Simulation summary

Compound & Space group & Functional & Lowest optical phonon at the zone centre (negative if imaginary) [cm⁻¹] \\
\hline
Mg2NiCu3 & R-3m, #166 & HSE06 hybrid DFT & 88.46 \\